Computed values

Formula; System; Method; Remark; Result
isolated neutral C–Ir diatomic system; lowest electronic state found, head-on collision, vs. center-of-mass energy; scalar-relativistic PBE0; "not checked against measurements; lacks spin-orbit coupling, which matters here"; "distance of closest approach (at 1 eV) 1.261 Å; distance of closest approach (at 3 eV) 1.230 Å; distance of closest approach (at 10 eV) 1.151 Å; distance of closest approach (at 30 eV) 1.022 Å; distance of closest approach (at 100 eV) 0.834 Å"
isolated neutral Cr–Pt diatomic system; lowest electronic state found, head-on collision, vs. center-of-mass energy; scalar-relativistic MP2; "not checked against measurements; lacks spin-orbit coupling, which matters here; less sure, as one determinant describes the pair poorly"; "distance of closest approach (at 1 eV) 1.716 Å; distance of closest approach (at 3 eV) 1.639 Å"